Simulation summary

Task: estimate the optB88-vdW//rev-vdW-DF2 result for dissociation of adsorbed cyclo[C(CHC)CH(O)CHCHCH] into cyclo[C(CHC)CH(O)CHCCH]* and H* on Rh(100) (remark: not checked against measurements).
Answer: energy change of the surface reaction, each species adsorbed on its own 0.61 eV

Task: estimate the r2SCAN+rVV10 result for the etch step H2O2(g) → H2O (near the surface, with no covalent bond to it) + O (on a further Ge and a further Si), with the surface's Ge-Si parted (the first reaction of H2O2 near the Ge-Si dimer bond of (*Ge)(*Si)(*SiH)GeH) on Si0.5Ge0.5(100)-(2×1), with one H on each dimer atom (at a site with one Ge that starts bonded to H at 1.54, Si at 2.40, Si at 2.46 and Ge at 2.44 Å, 1.22 nm² cell) (remark: not checked against measurements; one random arrangement of the alloy).
Answer: relative energy of the product (separated reactants = 0) -4.74 eV

Q: What does rev-vdW-DF2 give for the reaction HF* → F* + H* on Al/Cu-terminated η2-CuAl(001) (axes b < c < a) (remark: not checked against measurements)?
A: The energy change of the surface reaction, each species adsorbed on its own is -1.70 eV.

Task: estimate the r2SCAN+rVV10//rev-vdW-DF2 result for the reaction Co(EtCp)2* + O* → Co(cyclo[C(CHCH3)CHCHCHCH])(EtCp)* + OH* on Co(0001) (remark: this method puts whole depositions too far uphill; its magnetic state may differ from rev-vdW-DF2's; an adsorbate's ring lies on the surface, and has nearly left its metal).
Answer: energy change of the surface reaction, each species adsorbed on its own -0.72 eV

Q: What does r2SCAN+rVV10//rev-vdW-DF2 give for the reaction CH3C(O)2CHCO* → CH3C(CH)(O)O* + CO* on Ir(100) (remark: not checked against measurements)?
A: The energy change of the surface reaction, each species adsorbed on its own is -0.50 eV.

Q: What does rev-vdW-DF2 give for the reaction Al(C2H5)2(EtCp)* → Al(C2H5)(EtCp)* + C2H5* on Al/Ru-terminated RuAl(110) (remark: this method puts whole depositions too far uphill; an adsorbate's ring lies on the surface, and has nearly left its metal)?
A: The energy change of the surface reaction, each species adsorbed on its own is -0.24 eV.

Q: What does HSE06-D3(BJ)//r2SCAN+rVV10 give for the reaction SiHCl(g) → SiHCl* (addition to dangling bonds; the Si atom bridges the two sites) at the two atoms of one dimer (bare Si and bare Si) on otherwise H-covered 3C-SiC(001)-2×1 (1.52 nm² supercell) (remark: not checked against measurements; other bonds change too; the product isn't quite the equation's)?
A: The product energy referenced to the separated reactants is -3.84 eV.

Q: What does r2SCAN+rVV10//rev-vdW-DF2 give for loss of N(CH3)2 from adsorbed Al(N(CH3)2)Cl, giving AlCl* + N(CH3)2* on Al-terminated D023-ZrAl3(110) (remark: this method puts whole depositions too far uphill)?
A: The energy change of the surface reaction, each species adsorbed on its own is 0.11 eV.

Task: estimate the rev-vdW-DF2 on r2SCAN+rVV10 geometries result for the reaction Hf-O + HBr → Hf-Br + H-O of one molecule with one Hf-O bond in HfSiO4 with an amorphous structure (arithmetic mean across 3 typical bonds) (remark: the same calculation in r2SCAN+rVV10 missed its lab check on reaction energies; a learned potential made the glass; the search is unsure in glasses with a metal; many such bonds gave no path; at some sites the attacked bond doesn't fully break).
Answer: net reaction energy E_rxn (reference: molecule in vacuum and empty glass matrix, negative values favorable) 0.96 eV

Q: What does rev-vdW-DF2 give for the reaction AlH2(dmap)* → AlH(dmap)* + H* on Al/Cu-terminated θ-CuAl2(101) (dmap: 1-dimethylamino-2-propoxide) (remark: this method puts whole depositions too far uphill; a bond is so stretched that an adsorbate may be little more than its pieces)?
A: The energy change of the surface reaction, each species adsorbed on its own is -0.33 eV.

Task: estimate the rev-vdW-DF2 result for the reaction N2H4* → 2 NH2* on Ru(0001) precovered with 3.1 Me-amd per nm² (1.59 nm² cell, Me-amd: N,N'-dimethylacetamidinate) (remark: not checked against measurements).
Answer: energy change of the surface reaction, each species adsorbed on its own -2.04 eV

Q: What does r2SCAN+rVV10//rev-vdW-DF2 give for SiH2Cl2* → SiH2Cl* + Cl*, Ni/Si-terminated NiSi(111), 1.9 Me-amd nm⁻² precoverage (1.54 nm² cell, Me-amd: N,N'-dimethylacetamidinate) (remark: not checked against measurements; an adsorbed state may be short-lived; the layer rearranges into a higher form than its reference, and a lower one may exist; the search may have missed a lower arrangement of the layer)?
A: The energy change of the surface reaction, each species adsorbed on its own is -0.97 eV.

Task: estimate the rev-vdW-DF2 result for the reaction Co(EtCp)2* + H* → Co(EtCp)* + EtCpH* on Co/Si-terminated CoSi2(110) (EtCpH: 1-ethylcyclopentadiene) (remark: this method puts whole depositions too far uphill).
Answer: energy change of the surface reaction, each species adsorbed on its own -1.86 eV

Task: estimate the RPBE//r2SCAN+rVV10 result for the etch step (*Ge)3GeH + F2(g) → (*Ge)2GeHF + *GeF (F2 breaking the Ge-Ge back bond) on slab of Ge(111) whose top-layer atoms are each capped with one H (cell area 1.25 nm²) (remark: not checked against measurements).
Answer: relative energy of the product (separated reactants = 0) -4.43 eV

Q: What does rev-vdW-DF2//r2SCAN+rVV10 give for the reaction SnH2* → Sn* + H2(g) (elimination from an adsorbed fragment; the group's H leaves with one of its own H atoms) bridging the two atoms of one dimer (Si and Si) on otherwise H-passivated Si(001)-2×1 surface (2.36 nm² supercell) (remark: not checked against measurements)?
A: The reaction energy ΔE_r to the isolated products is 0.09 eV.

Task: estimate the r2SCAN+rVV10//rev-vdW-DF2 result for the reaction TiCp2* + H* → Ti(Cp)* + CpH* on Si-terminated TiSi(210) (axes b < c < a) (remark: this method puts whole depositions too far uphill; the surface itself rearranges).
Answer: energy change of the surface reaction, each species adsorbed on its own 0.47 eV

Task: estimate the rev-vdW-DF2 result for hydrogen transfer from adsorbed CHOH to the Si-terminated HfSi(210) surface (b < c < a setting) to form adsorbed COH (remark: not checked against measurements).
Answer: energy change of the surface reaction, each species adsorbed on its own 0.45 eV

Q: What does r2SCAN on r2SCAN+rVV10 geometries give for the reaction Ga-O + H2 → Ga-H + H-O of one molecule with one Ga-O bond in Ga2O3 with an amorphous structure (arithmetic mean across 3 typical bonds) (remark: the same calculation in r2SCAN+rVV10 missed its lab check on reaction energies; a learned potential made the glass; the search is unsure in glasses with a metal; reducing the cations instead may be far more favourable; at some sites the attacked bond doesn't fully break)?
A: The net reaction energy E_rxn (reference: molecule in vacuum and empty glass matrix, negative values favorable) is 1.17 eV.

Q: What does rev-vdW-DF2 give for the reaction AlH(CH3)2* → AlH(CH3)* + CH3* on Al-terminated γ-TiAl(110) precovered with 7.3 Br per nm² (supercell area of 1.37 nm²) (remark: this method puts whole depositions too far uphill; the surface itself rearranges; the layer rearranges into a lower form than its reference; an adsorbed state may be short-lived; the layer has a lower arrangement that the search missed; may include a further rebuilding of the surface)?
A: The energy change of the surface reaction, each species adsorbed on its own is -0.35 eV.

Q: What does HSE06-D3(BJ)//r2SCAN+rVV10 with a ωB97M-V cluster correction give for the reaction H2 → H* + H* (dissociative adsorption) on fully dehydroxylated α-quartz SiO2(0001) surface terminated by siloxane bridges (cell area 1.44 nm²) (remark: not checked against measurements; another bond may react more easily; may be largely strain)?
A: The final-state energy referenced to the separated reactants is 2.44 eV.

Q: What does optB88-vdW//rev-vdW-DF2 give for the reaction Al(iPr-amd)(CH3)2* → Al(iPr-amd)(CH3)* + CH3* on Al-terminated NiAl(100) (iPr-amd: N,N'-diisopropylacetamidinate) (remark: this method puts whole depositions too far uphill)?
A: The energy change of the surface reaction, each species adsorbed on its own is -0.89 eV.

Q: What does rev-vdW-DF2 give for the TiSi2(131) surface step SiH2I2(ad) → SiHI2(ad) + H(ad) (Strukturbericht C54, Si/Ti-terminated, cell edges a < b < c) (remark: not checked against measurements; an adsorbate has partly split)?
A: The energy change of the surface reaction, each species adsorbed on its own is -0.53 eV.

Q: What does r2SCAN on r2SCAN+rVV10 geometries give for the reaction Zr-O + NH3 → Zr-NH2 + H-O of one molecule with one Zr-O bond in Zr2Al2O7 with an amorphous structure (at one representative 2.17 Å Zr–O bond, attacked Zr coordinated by 8 O, leaving O by 1 Al and 2 Zr at 97° and 112° to that bond) (remark: the same calculation in r2SCAN+rVV10 missed its lab check on reaction energies; a learned potential made the glass; other bonds change too; the search is unsure in glasses with a metal; the attacked bond doesn't fully break)?
A: The net reaction energy E_rxn (reference: molecule in vacuum and empty glass matrix, negative values favorable) is 2.85 eV.

Q: What does rev-vdW-DF2 give for Ta(CH3OH)(CH3O)4(NH2)* → Ta(CH3O)4(NH2)* + CH3OH* on TaN(10-11) (ε phase, N-term.) (remark: this method puts whole depositions too far uphill; a bond is so stretched that an adsorbate may be little more than its pieces)?
A: The energy change of the surface reaction, each species adsorbed on its own is -1.32 eV.